Calculations on an As-for-Se substitution (site 4 of 4) in hexagonal NbWMo2Se8 in P-6m2, #187 (substituted fraction x = 1/24) with LDA yield a density of states N(E) averaged over approximately E_F ± 0.4 eV of 0.352 states/eV per atom.

Calculations on a Li-for-Cu substitution in tetragonal CuSn3O4 in P4mm, #99 (substituted fraction x = 1/4) with rev-vdW-DF2 yield a density of states N(E) averaged over approximately E_F ± 0.4 eV of 0.195 states/eV per atom.